Calculated properties

alpha-quartz SiO2 [P3221, no. 154], Al_Si-Li_i complex, most stable configuration of each charge state / DD-r²SCAN (remark: the supercell may bias an open shell's anisotropy; not checked against measurements) / slope of the formation energy with tensile biaxial strain in the (001) plane (charge +1, Fermi level at the valence band top) -66 meV/% / slope of the formation energy with tensile strain under uniaxial stress along [100] (charge +1, Fermi level at the valence band top, minimum over orientations) -39 meV/% / slope of the formation energy with tensile strain under uniaxial stress along [100] (charge +1, Fermi level at the valence band top, maximum over orientations) -8 meV/%
beta-Ga2O3 [C2/m], vacancy on O's site, fourfold O site, neutral / r²SCAN + T-matrix (remark: not checked against measurements; a lower structure may have been missed; this charge state may not be the stable one) / lowest resonant phonon-scattering frequency (sharp or broad, from the scattering phase shifts) 2.3 THz
aqueous conversion of [Bi(C2H6NO)(C2H8NO)(H2O)4]³⁺ (distorted pentagonal bipyramidal, singlet, ligand bound by 1 alcohol O, 1 alcohol OH and 1 amine N, protonated at amine N and coordinated alcohol O) to [Bi(C2H7NO)(C2H8NO)(OH)(H2O)4]³⁺ (pentagonal bipyramidal, singlet, ligand bound by 1 alcohol O and 1 alcohol OH, protonated at amine N ×2 and coordinated alcohol O), balanced by liquid water; ligand, in any protonation state: ethanolamine / LC-ωPBE-D3(BJ)/SMD//B3LYP-D4 with no outer waters (remark: not checked against measurements) / standard Gibbs energy change at 25 °C 22.3 kJ/mol
SiClN(CH3)2* → N(CH3)2* + SiCl* on Si-terminated Mo5Si3(110) / r²SCAN+rVV10//rev-vdW-DF2 (remark: not checked against measurements) / reaction energy (each species adsorbed separately) -0.34 eV
gas-phase ligand-exchange pathway from SiH(CH3)3 + SiH3N(CH3)2 to SiH(CH3)2(N(CH3)2) + SiH3CH3 / PBE0-D3(BJ)//ωB97X-D3(BJ) (remark: not checked against measurements) / activation enthalpy at 298 K (from separated reactants, singlet path) 181.2 kJ/mol
amorphous mixed oxide of indium, gallium and zinc in the atomic proportions 5:1:6, O atom (neighbours In at 2.12 Å (which has 4 O), In at 2.26 Å (4 O), In at 2.30 Å (6 O), In at 2.43 Å (6 O); 2.53 Å from the defect) at an O vacancy holding one H (charge 0; as H on metal; the missing O was bonded to 2 In and 2 Zn; nearest metals Zn at 1.9 Å, In at 2.0 Å, In at 2.0 Å, Zn at 2.3 Å and Zn at 3.1 Å) / HSE06 on r²SCAN geometries (remark: not checked against measurements; a learned potential made the glass; it may ionize in a larger cell; this form is never the stable one in HSE06) / isotropic ¹⁷O hyperfine coupling -40.9 MHz / principal ¹⁷O hyperfine value (smallest in size) -29.3 MHz / principal ¹⁷O hyperfine value (middle in size) -29.6 MHz / principal ¹⁷O hyperfine value (largest in size) -63.9 MHz
rock-salt PbSe [Fm-3m, no. 225], point defect C_Se / r²SCAN+rVV10 with HSE06 band edges (remark: a further charge may be stable; this method missed its lab check) / highest stable charge 0.00 e / lowest stable charge -2 e
Hf at the metal/ceramic-type coincidence boundary joining Cu(111) to the Si-terminated (111) face of 3C-SiC, 1 solute per 0.72 nm², 13:9 surface unit cell match, twist angle 13.9°, SiC strain -1.4% and -1.4% / r2SCAN (remark: not checked against measurements; an idealized interface, with no sites tried inside the SiC; the conductor would break within itself first; includes a transfer of charge that parted faces wouldn't have) / free-surface segregation energy from a substitutional site in bulk Cu (negative if bound) (solute on the SiC fracture surface) -0.01 eV
aqueous cleavage of the Al-O bond of Al(OH)2(H2O)-OSi(OH)3 (a cluster model of a silicate of Al) by acetic acid, extra explicit waters: 3, etchant: 1 M, path: new group binds to the metal first / ωB97M-V/C-PCM//B3LYP-D4 (remark: this method missed its lab check; includes the metal's uptake of water; the metal may hold too few waters; forms with a further bridge, which can be much lower, were left out) / Gibbs energy of the product complex relative to the separated reactants (25 °C) -11.1 kJ/mol
rocksalt CaO with 1 Ca replaced by Be in a supercell of 16 formula units, R3m phase, no external stress / PBEsol (remark: not checked against measurements) / lowest zone-center optical phonon (32-atom cell, no LO-TO splitting) 144 cm-1 / highest zone-center optical phonon (32-atom cell, no LO-TO splitting) 744 cm-1
rutile GeO2, point defect N_O, electrically neutral, paramagnetic with 1 unpaired e⁻ / PBEsol (partly with r²SCAN force constants) + T-matrix (remark: not checked against measurements; leaves out scattering by the defect's spin or reorientation) / lowest resonant phonon-scattering frequency (sharp or broad, from the scattering phase shifts) 10 THz
elementary step Al(CH3)3Cl* + NiCl* → Al(CH3)2Cl* + Ni(CH3)Cl* on Al-terminated NiAl(100) / r²SCAN+rVV10//rev-vdW-DF2 (remark: this method puts whole depositions too far uphill; a bond is so stretched that an adsorbate may be little more than its pieces) / reaction energy (each species adsorbed separately) -0.68 eV
gas-phase dissociative ionization e⁻ + Hf(SiH3)(NMe2)3 → Hf(SiH3)(NMe2)2⁺ + NMe2 + 2 e⁻ / B2GP-PLYP-D3(BJ)//ωB97X-D3(BJ) (remark: not checked against measurements) / thermochemical threshold energy at 0 K 10.13 eV
monoclinic ZrO2 [P21/c, no. 14], C_O-Sr_Zr complex, net charge -2, oxygen site of coordination number 4, defect symmetry C1 / RPBE at r²SCAN's lattice (remark: the structure may be metastable in r2SCAN) / bond length C-O (at the defect) 1.544 Å
decomposition of surface-bound Al(CH3)Cl2 to surface-bound Al(CH3)Cl and chlorine adatom on Rh(100) / harmonic transition-state theory on r²SCAN+rVV10//rev-vdW-DF2 (remark: the same calculation in rev-vdW-DF2 missed its lab check on barriers) / log10 of the forward rate constant in s⁻¹ (200 °C) 11.9 / log10 of the forward rate constant in s⁻¹ (300 °C) 12.0 / log10 of the forward rate constant in s⁻¹ (400 °C) 12.1 / log10 of the backward rate constant in s⁻¹ (300 °C, per site at unit coverages) 7.4 / log10 of the reaction probability per collision from the gas (300 °C) 0.0
Ti3SiC2 [P63/mmc], interstitial Zn / RPBE on r²SCAN geometries (remark: not checked against measurements) / solution energy (against bulk Zn) 1.35 eV
rock salt-type AlN:Li,Ta (8.33% Li, 8.33% Ta, relative to all cations), relaxed lattice parameters and positions (zero stress), one Al40Li4Ta4N48 SQS, no configurational averaging / PBEsol (remark: the same calculation in HSE06 missed its lab check) / calculated band gap (counting any defect levels) 1.22 eV
amorphous In-Zn-O with In:Zn = 1:2, O atom (neighbours Zn at 1.93 Å (which has 4 O), Zn at 1.94 Å (4 O), Zn at 2.01 Å (5 O), Zn at 2.46 Å (4 O)), quenched structure 7 without defects, reorganized into a lower-energy form, spectrum broadened by 1 eV, energy scale aligned using the measured ZnO peak / LAK with a full core hole on r²SCAN geometries (remark: such values missed their lab check; a learned potential made the glass) / onset of the O K-edge absorption (where the cross-section reaches 0.25 Mb) 531.58 eV / centroid of the O K-edge absorption (over 528 to 548 eV) 538.55 eV / peak energy of the O K-edge absorption (1st of 2 peaks) 533.5 eV / peak energy of the O K-edge absorption (2nd of 2 peaks) 544.4 eV
amorphous In-Ga-Zn oxide (In:Ga:Zn = 5:1:3), O atom (of those within 4 Å) whose 1s level changes most at an O vacancy holding one H (charge +1) / r²SCAN ΔSCF (remark: not checked against measurements; a learned potential made the glass; some sites aren't minima in HSE06; some sites include a lasting rearrangement of the glass) / scatter (1σ) of the core-level O 1s binding-energy shift (over 18 sites) 0.37 eV
gaseous Ir(MeCp)(C4H6), name: (butadiene)(methylcyclopentadienyl)iridium / binary-encounter-Bethe (BEB) theory on G0W0 levels//ωB97X-D3(BJ) (remark: not checked against measurements) / total electron-impact ionization cross section at 8 eV 0.206 Å² / total electron-impact ionization cross section at 10 eV 1.82 Å² / total electron-impact ionization cross section at 12 eV 3.96 Å² / total electron-impact ionization cross section at 15 eV 7.97 Å² / total electron-impact ionization cross section at 20 eV 15.3 Å² / total electron-impact ionization cross section at 30 eV 25.5 Å²
amorphous In-Zn-O with In:Zn = 1:5, O atom (bonded to 4 Zn; 3.03 Å from the defect) at an O vacancy with one H 2.2 Å away (charge -1; as H on metal; the missing O was bonded to 4 Zn; the metals nearest to the vacant site are Zn at 1.6 Å, Zn at 1.6 Å, Zn at 1.9 Å, Zn at 2.3 Å and Zn at 3.4 Å) / r2SCAN (remark: such values missed their lab check; a learned potential made the glass; it may ionize in a larger cell; metals trap two of the electrons, and in HSE06 such forms are almost never as stable as charge +1) / quadrupole coupling C_Q of ¹⁷O -3.29 MHz / field-gradient asymmetry η 0.52
magnesium cluster (n = 4) on a bare TiC(100) substrate, lowest-energy isomer identified, without surface reaction / r²SCAN+rVV10 (remark: this method missed its lab check; a much lower form may have been missed) / binding energy per atom against isolated adatoms (positive if bound) 0.48 eV / energy to detach one atom as an isolated adatom 0.74 eV / energy per atom relative to the bulk metal 0.17 eV / binding energy per atom against free atoms (positive if bound) 1.64 eV / energy to split into adsorbed clusters of 2 and 2 atoms 0.86 eV
ordered Ga0.25Al0.75P [P-43m, no. 215], point defect As_Ga, ordered alloy / DD-RSH-CAM / transition level above valence band (+2/+1) 1.04 eV / transition level below conduction band (+2/+1) 1.42 eV / transition level above valence band (+1/0) 1.48 eV / transition level below conduction band (+1/0) 0.98 eV
HfZrO4 [Pc], S on O's site, polar orthorhombic phase, Hf and Zr in alternate (001) planes, charge +1, spin 1/2, on the O site with 2 Hf and 1 Zr at a mean 2.11 Å, about C1 symmetry, nucleus: Zr with 6 O at 2.03 to 2.35 Å and 1 S at 2.50 Å, 2.5 Å from the atom with the most spin / DD-PBE0 on HSE06 geometries (remark: this charge is never the stable one; the isotropic part lacks core polarization) / axial ⁹¹Zr hyperfine coupling b (A∥ = a + 2b) 0.21 MHz